Simulation summary

| compound | symmetry | system | theory | thermopower at 300 K for a doping level of 1e+18 cm⁻³ [μV K⁻¹] | thermopower at 300 K for a doping level of 1e+19 cm⁻³ [μV K⁻¹] | thermopower at 300 K for a doping level of 1e+20 cm⁻³ [μV K⁻¹] | thermopower at 300 K for a doping level of 1e+21 cm⁻³ [μV K⁻¹] |
|---|---|---|---|---|---|---|---|
| Cu2Ga2TeS3 | C2 | holes | HSE06+SOC | 492 | 303 | 152 | 74 |